Relaxed structures from a DFT study of the reaction Ru(EtCp)2 → Ru(EtCp)* + EtCp* (dissociative adsorption) on Ir(111), with a quarter layer of O in fcc hollows (2×2)

They can include metastable forms and reference structures, such as a clean host or a free molecule. Learned potentials proposed many of the starting structures, and made any amorphous part.

A slab (C14H18Ir64O4Ru), relaxed in r2SCAN+rVV10 with the first 32 atoms held:
101
Lattice="10.8437 0 0 -5.4218 9.3909 0 0 0 25" pbc="T T F"
Ir 0 1.565 6
Ir 2.711 1.565 6
Ir 5.422 1.565 6
Ir 8.133 1.565 6
Ir -1.356 3.913 6
Ir 1.356 3.913 6
Ir 4.066 3.913 6
Ir 6.777 3.913 6
Ir -2.711 6.261 6
Ir 0 6.261 6
Ir 2.711 6.261 6
Ir 5.422 6.261 6
Ir -4.066 8.608 6
Ir -1.356 8.608 6
Ir 1.356 8.608 6
Ir 4.066 8.608 6
Ir 1.356 0.783 8.214
Ir 4.066 0.783 8.214
Ir 6.777 0.783 8.214
Ir 9.488 0.783 8.214
Ir 0 3.13 8.214
Ir 2.711 3.13 8.214
Ir 5.422 3.13 8.214
Ir 8.133 3.13 8.214
Ir -1.356 5.478 8.214
Ir 1.356 5.478 8.214
Ir 4.066 5.478 8.214
Ir 6.777 5.478 8.214
Ir -2.711 7.826 8.214
Ir 0 7.826 8.214
Ir 2.711 7.826 8.214
Ir 5.422 7.826 8.214
Ir 0.003 0.001 10.382
Ir 8.13 0.003 10.382
Ir -1.356 2.358 10.402
Ir 1.349 2.351 10.407
Ir 4.066 2.35 10.381
Ir 6.779 2.35 10.404
Ir -2.702 4.691 10.397
Ir -0.008 4.692 10.396
Ir 2.712 4.693 10.38
Ir 5.42 4.694 10.379
Ir -4.067 7.046 10.379
Ir -1.358 7.04 10.405
Ir 1.353 7.046 10.379
Ir 4.063 7.046 10.407
Ir -2.714 9.39 10.38
Ir 0.003 9.389 10.38
Ir 0.064 1.581 12.629
Ir 2.665 1.59 12.636
Ir 5.471 1.59 12.64
Ir 8.073 1.583 12.629
Ir 6.765 3.846 12.61
Ir 1.372 3.852 12.618
Ir 4.069 3.913 12.561
Ir -2.655 6.3 12.622
Ir -0.046 6.302 12.624
Ir 2.767 6.293 12.641
Ir 5.358 6.297 12.634
Ir 4.067 8.545 12.645
Ir -4.063 8.604 12.564
Ir -1.355 8.555 12.634
Ir 1.357 8.605 12.564
Ir -1.351 3.904 12.701
O 6.767 5.48 13.837
O 4.07 0.781 13.872
O 9.49 0.78 13.858
O 1.361 5.48 13.858
C -1.357 3.804 14.794
H -1.25 5.08 14.801
H -3.475 7.332 15.239
H 7.284 3.801 15.328
H 0.806 3.448 15.375
H -0.662 7.631 15.397
C 8.296 3.575 15.626
C -0.235 3.385 15.654
H 0.88 0.02 16.035
H 2.634 0.204 16.025
C -3.466 7.552 16.311
C -0.882 7.194 16.364
H 6.722 1.134 16.523
C -3.616 9.064 16.501
Ru -1.276 5.042 16.598
H 6.523 7.021 16.74
C -0.744 2.911 16.881
C 8.671 3.017 16.869
C -2.201 7.024 16.906
H 1.144 6.617 17.101
C 0.077 6.649 17.261
H 8.071 0.409 17.393
C 7.231 1.1 17.489
H -3.635 9.333 17.561
H -0.152 2.538 17.705
C 7.718 2.497 17.893
H 6.864 3.175 17.974
H 6.536 0.699 18.229
C -2.037 6.353 18.161
C -0.64 6.118 18.377
H -2.84 6.069 18.825
H 8.203 2.464 18.873
H -0.204 5.62 19.23

A slab (C14H18Ir64O4Ru), relaxed in r2SCAN+rVV10 with the first 32 atoms held:
101
Lattice="10.8437 0 0 -5.4218 9.3909 0 0 0 25" pbc="T T F"
Ir 0 1.565 6
Ir 2.711 1.565 6
Ir 5.422 1.565 6
Ir 8.133 1.565 6
Ir -1.355 3.913 6
Ir 1.355 3.913 6
Ir 4.066 3.913 6
Ir 6.777 3.913 6
Ir -2.711 6.261 6
Ir 0 6.261 6
Ir 2.711 6.261 6
Ir 5.422 6.261 6
Ir -4.066 8.608 6
Ir -1.355 8.608 6
Ir 1.355 8.608 6
Ir 4.066 8.608 6
Ir 1.355 0.783 8.213
Ir 4.066 0.783 8.213
Ir 6.777 0.783 8.213
Ir 9.488 0.783 8.213
Ir 0 3.13 8.213
Ir 2.711 3.13 8.213
Ir 5.422 3.13 8.213
Ir 8.133 3.13 8.213
Ir -1.356 5.478 8.213
Ir 1.355 5.478 8.213
Ir 4.066 5.478 8.213
Ir 6.777 5.478 8.213
Ir -2.711 7.826 8.213
Ir 0 7.826 8.213
Ir 2.711 7.826 8.213
Ir 5.422 7.826 8.213
Ir 2.704 0.011 10.383
Ir 10.833 0.012 10.38
Ir -1.355 2.363 10.409
Ir 1.354 2.353 10.447
Ir 4.069 2.351 10.388
Ir 6.779 2.351 10.407
Ir -2.703 4.696 10.398
Ir -0.004 4.692 10.416
Ir 2.725 4.685 10.378
Ir 5.427 4.706 10.362
Ir -1.378 7.048 10.407
Ir 1.343 7.029 10.415
Ir 4.05 7.046 10.419
Ir 6.767 7.057 10.368
Ir 0.002 9.387 10.373
Ir 2.701 9.389 10.382
Ir 0.015 1.592 12.632
Ir 5.505 1.556 12.628
Ir 8.088 1.589 12.633
Ir 6.767 3.85 12.622
Ir 4.104 3.885 12.574
Ir -2.756 6.318 12.591
Ir -0.096 6.306 12.612
Ir 2.735 6.265 12.623
Ir 5.37 6.301 12.613
Ir 4.047 8.549 12.638
Ir -4.088 8.635 12.565
Ir -1.389 8.582 12.581
Ir 1.343 8.579 12.566
Ir -1.347 3.942 12.666
Ir 1.393 3.907 12.653
Ir 2.657 1.6 12.755
O 4.126 0.714 13.873
O 9.463 0.773 13.89
O 6.707 5.455 13.866
O 2.046 5.133 14.191
C -0.506 5.854 14.709
Ru 2.842 3.432 14.752
C -0.927 4.42 14.808
H -0.179 3.651 14.993
H 0.517 6.098 15.006
C -1.555 6.586 15.378
H 2.63 0.078 15.543
H 7.087 3.073 15.477
H -1.562 7.662 15.486
H 0.314 1.097 15.625
C -2.116 4.39 15.607
H 8.616 2.28 15.744
H 4.94 1.702 15.777
C -2.479 5.709 15.929
C 8.027 3.152 16.042
C 4.167 2.362 16.137
H 5.188 4.361 16.163
C 4.304 3.768 16.347
C 2.256 0.591 16.433
C 2.816 1.978 16.445
H -5.033 8.895 16.355
C 0.736 0.533 16.459
H -3.365 6.001 16.477
C 3.041 4.25 16.802
C 2.132 3.163 16.875
H 2.792 5.288 16.968
H 1.094 3.226 17.162
H 2.669 0.054 17.298
H 0.33 0.933 17.391
C 7.729 3.121 17.541
H 7.191 2.208 17.802
H 7.116 3.969 17.849
H 8.653 3.15 18.124

A slab (C14H18Ir64O4Ru), relaxed in r2SCAN+rVV10 with the first 32 atoms held:
101
Lattice="10.8437 0 0 -5.4218 9.3909 0 0 0 25" pbc="T T F"
Ir 0 1.565 6
Ir 2.711 1.565 6
Ir 5.422 1.565 6
Ir 8.133 1.565 6
Ir -1.355 3.913 6
Ir 1.355 3.913 6
Ir 4.066 3.913 6
Ir 6.777 3.913 6
Ir -2.711 6.261 6
Ir 0 6.261 6
Ir 2.711 6.261 6
Ir 5.422 6.261 6
Ir -4.066 8.608 6
Ir -1.355 8.608 6
Ir 1.355 8.608 6
Ir 4.066 8.608 6
Ir 1.355 0.783 8.213
Ir 4.066 0.783 8.213
Ir 6.777 0.783 8.213
Ir 9.488 0.783 8.213
Ir 0 3.13 8.213
Ir 2.711 3.13 8.213
Ir 5.422 3.13 8.213
Ir 8.133 3.13 8.213
Ir -1.356 5.478 8.213
Ir 1.355 5.478 8.213
Ir 4.066 5.478 8.213
Ir 6.777 5.478 8.213
Ir -2.711 7.826 8.213
Ir 0 7.826 8.213
Ir 2.711 7.826 8.213
Ir 5.422 7.826 8.213
Ir 2.703 0.012 10.382
Ir 10.833 0.013 10.38
Ir -1.356 2.364 10.411
Ir 1.354 2.354 10.444
Ir 4.069 2.351 10.389
Ir 6.78 2.35 10.409
Ir -2.704 4.696 10.398
Ir -0.005 4.693 10.413
Ir 2.725 4.685 10.378
Ir 5.427 4.705 10.364
Ir -1.379 7.048 10.405
Ir 1.344 7.03 10.414
Ir 4.051 7.045 10.418
Ir 6.766 7.057 10.369
Ir 0.003 9.388 10.373
Ir 2.702 9.388 10.383
Ir 0.02 1.596 12.635
Ir 5.506 1.557 12.63
Ir 8.09 1.588 12.64
Ir 6.766 3.849 12.624
Ir 1.39 3.911 12.647
Ir 4.101 3.885 12.58
Ir -2.756 6.321 12.593
Ir -0.097 6.306 12.607
Ir 2.737 6.266 12.623
Ir 5.369 6.298 12.614
Ir 4.048 8.547 12.636
Ir -4.089 8.636 12.563
Ir -1.39 8.582 12.577
Ir 1.343 8.579 12.566
Ir 2.658 1.602 12.748
Ir -1.35 3.944 12.667
O 4.124 0.712 13.869
O 9.477 0.768 13.889
O 6.71 5.455 13.866
O 2.044 5.137 14.191
C -0.521 5.854 14.699
Ru 2.809 3.419 14.751
C -0.966 4.426 14.811
H -0.214 3.663 15.001
H 0.511 6.078 14.983
H 7.433 2.786 15.291
C -1.548 6.615 15.366
H 2.508 -0.001 15.503
H -1.529 7.692 15.469
C -2.144 4.432 15.64
H 4.807 1.606 15.828
C -2.478 5.758 15.941
H 0.976 0.69 15.982
H 9.618 1.815 16.001
C 7.979 3.232 16.137
C 4.033 2.276 16.168
C 2.02 0.578 16.29
H 5.105 4.24 16.313
C 2.651 1.929 16.374
C 4.197 3.669 16.431
H -3.352 6.058 16.505
C 8.897 2.168 16.739
C 1.983 3.119 16.816
C 2.926 4.177 16.833
H 7.228 3.542 16.869
H 2.699 5.217 17.02
H 8.315 1.303 17.062
H 0.932 3.196 17.052
H -3.813 8.252 17.547
H -1.411 2.561 17.607
C -3.325 9.224 17.625
H -2.288 9.063 17.927
H 1.601 0.398 18.417

A slab (C14H18Ir64O4Ru), relaxed in r2SCAN+rVV10 with the first 32 atoms held:
101
Lattice="10.8437 0 0 -5.4218 9.3909 0 0 0 25" pbc="T T F"
Ir 0 1.565 6
Ir 2.711 1.565 6
Ir 5.422 1.565 6
Ir 8.133 1.565 6
Ir -1.355 3.913 6
Ir 1.355 3.913 6
Ir 4.066 3.913 6
Ir 6.777 3.913 6
Ir -2.711 6.261 6
Ir 0 6.261 6
Ir 2.711 6.261 6
Ir 5.422 6.261 6
Ir -4.066 8.608 6
Ir -1.355 8.608 6
Ir 1.355 8.608 6
Ir 4.066 8.608 6
Ir 1.355 0.783 8.213
Ir 4.066 0.783 8.213
Ir 6.777 0.783 8.213
Ir 9.488 0.783 8.213
Ir 0 3.13 8.213
Ir 2.711 3.13 8.213
Ir 5.422 3.13 8.213
Ir 8.133 3.13 8.213
Ir -1.356 5.478 8.213
Ir 1.355 5.478 8.213
Ir 4.066 5.478 8.213
Ir 6.777 5.478 8.213
Ir -2.711 7.826 8.213
Ir 0 7.826 8.213
Ir 2.711 7.826 8.213
Ir 5.422 7.826 8.213
Ir 2.703 0.012 10.382
Ir 10.833 0.012 10.38
Ir -1.355 2.363 10.409
Ir 1.354 2.353 10.446
Ir 4.069 2.351 10.389
Ir 6.779 2.35 10.409
Ir -2.704 4.696 10.397
Ir -0.005 4.693 10.415
Ir 2.725 4.685 10.378
Ir 5.427 4.706 10.363
Ir -1.379 7.048 10.406
Ir 1.343 7.029 10.415
Ir 4.05 7.046 10.419
Ir 6.766 7.056 10.368
Ir 0.002 9.387 10.373
Ir 2.702 9.389 10.383
Ir 0.017 1.592 12.635
Ir 5.506 1.556 12.629
Ir 8.092 1.586 12.636
Ir 6.767 3.849 12.623
Ir 1.392 3.91 12.648
Ir 4.103 3.885 12.578
Ir -2.756 6.319 12.591
Ir -0.097 6.306 12.611
Ir 2.736 6.267 12.623
Ir 5.369 6.3 12.613
Ir -4.088 8.635 12.564
Ir -1.389 8.581 12.58
Ir 1.343 8.579 12.567
Ir 4.048 8.553 12.638
Ir 2.659 1.601 12.749
Ir -1.349 3.942 12.663
O 4.124 0.711 13.871
O 9.475 0.775 13.899
O 6.708 5.455 13.864
O 2.046 5.136 14.19
Ru 2.822 3.424 14.75
C -0.512 5.852 14.708
C -0.936 4.418 14.806
H -0.19 3.646 14.985
H 0.512 6.093 15.004
C -1.562 6.586 15.375
H 2.482 0.038 15.484
H 7.084 3.068 15.459
H -1.569 7.663 15.482
C -2.125 4.39 15.606
H 4.852 1.633 15.804
H 8.608 2.281 15.762
C -2.486 5.709 15.926
C 8.013 3.155 16.041
H 1.014 0.686 16.183
C 4.081 2.301 16.153
C 2.092 0.585 16.346
H 5.142 4.275 16.261
C 2.706 1.946 16.392
C 4.239 3.699 16.4
H -3.374 5.999 16.471
C 2.038 3.135 16.837
C 2.972 4.201 16.823
H 2.741 5.24 17.004
H 0.992 3.206 17.096
C 7.688 3.138 17.535
H -3.536 8.219 17.604
C -3.057 9.199 17.635
H 7.144 2.228 17.794
H 7.068 3.989 17.823
H -1.984 9.046 17.778
H 8.599 3.174 18.136
H 1.985 0.344 18.507

A slab (C14H18Ir64O4Ru), relaxed in r2SCAN+rVV10 with the first 32 atoms held:
101
Lattice="10.8437 0 0 -5.4218 9.3909 0 0 0 25" pbc="T T F"
Ir 0 1.565 6
Ir 2.711 1.565 6
Ir 5.422 1.565 6
Ir 8.133 1.565 6
Ir -1.356 3.913 6
Ir 1.356 3.913 6
Ir 4.066 3.913 6
Ir 6.777 3.913 6
Ir -2.711 6.261 6
Ir 0 6.261 6
Ir 2.711 6.261 6
Ir 5.422 6.261 6
Ir -4.066 8.608 6
Ir -1.356 8.608 6
Ir 1.356 8.608 6
Ir 4.066 8.608 6
Ir 1.356 0.783 8.214
Ir 4.066 0.783 8.214
Ir 6.777 0.783 8.214
Ir 9.488 0.783 8.214
Ir 0 3.13 8.214
Ir 2.711 3.13 8.214
Ir 5.422 3.13 8.214
Ir 8.133 3.13 8.214
Ir -1.356 5.478 8.214
Ir 1.356 5.478 8.214
Ir 4.066 5.478 8.214
Ir 6.777 5.478 8.214
Ir -2.711 7.826 8.214
Ir 0 7.826 8.214
Ir 2.711 7.826 8.214
Ir 5.422 7.826 8.214
Ir 0.003 0.001 10.391
Ir 2.702 0.001 10.41
Ir 5.414 0.003 10.378
Ir 8.125 -0.001 10.38
Ir 4.048 2.331 10.411
Ir -1.354 2.363 10.382
Ir 6.775 2.355 10.396
Ir -2.709 4.703 10.391
Ir 0.005 4.701 10.386
Ir 2.719 4.69 10.364
Ir 5.412 4.698 10.38
Ir -1.393 7.048 10.385
Ir 1.358 7.043 10.391
Ir 4.054 7.042 10.438
Ir 6.764 7.057 10.391
Ir 1.355 2.35 10.458
Ir 4.075 3.908 12.539
Ir -0.05 1.589 12.554
Ir 5.543 1.629 12.623
Ir 8.091 1.608 12.636
Ir 1.387 3.896 12.645
Ir 6.792 3.874 12.635
Ir -1.339 3.955 12.604
Ir 2.702 6.247 12.64
Ir -2.716 6.296 12.605
Ir -0.039 6.338 12.574
Ir 5.37 6.292 12.632
Ir -1.37 8.508 12.618
Ir 1.344 8.59 12.556
Ir 4.023 8.551 12.629
Ir -4.093 8.619 12.687
Ir 2.594 1.602 12.809
O 4.205 0.746 13.758
O 9.439 0.787 13.9
O 6.756 5.471 13.898
O 2.013 5.045 14.227
Ru 0.066 4.804 14.662
C -4.153 9.198 14.782
C 1.749 1.226 14.851
H 1.025 2.033 14.95
H 5.633 9.015 14.982
H -2.724 5.018 15.5
H 1.676 7.521 15.488
H 4.58 2.445 15.558
C -3.223 8.462 15.599
C 2.871 1.244 15.757
H 3.102 3.348 15.765
H -3.29 7.393 15.754
C -1.735 4.914 15.922
H -1.447 2.69 15.965
C 3.637 2.463 16.125
H -1.046 7.028 16.145
C -1.054 3.678 16.162
C -2.297 9.321 16.177
C -0.855 5.977 16.283
C 1.71 7.557 16.581
C 0.234 3.989 16.702
C 0.365 5.413 16.765
H -1.482 9.033 16.828
H 2.468 5.562 16.88
H 2.652 8.023 16.871
H 0.901 8.206 16.924
H 0.993 3.277 16.991
C 1.598 6.156 17.174
C 3.955 2.573 17.616
H 4.521 3.484 17.813
H 4.554 1.729 17.961
H 3.044 2.602 18.219
H 1.617 6.209 18.27
